Calculated properties

Zr4Zn3Al (P4/mmm), (110) surface, 6.5 Å film by LDA => work function φ 4.06 eV
Hf4Fe(100) surface (I4/m, tetragonal), 11.5 Å thick film by MGGAC => work function φ 3.78 eV
Sc3Se2S (Immm), (001) surface, 22.8 Å film by r2SCAN => work function φ 3.08 eV
RhIn2(10-10) surface (P-62m, hexagonal), 12.8 Å thick film by PBEsol => work function φ 4.25 eV
TiNb2Ru3 (P-3m1), (10-10) surface, 15.2 Å film by PBEsol (remark: doubtful: the cells may differ in a second way, such as a distortion that only some of them made, so their differences needn't come from the stated change) => work function φ 3.92 eV
IrCu(100) surface (C2/m, monoclinic), 17.1 Å thick film by HSE06 => work function φ 4.94 eV
HfSn2Se6, scandium substitutional on hafnium in a sheet, on 1 of 4 sublattice sites by PBEsol => work function φ 6.09 eV
Co2Ag2Cu3(001) surface (C2/m, monoclinic), 11.8 Å thick film by r2SCAN => work function φ 3.96 eV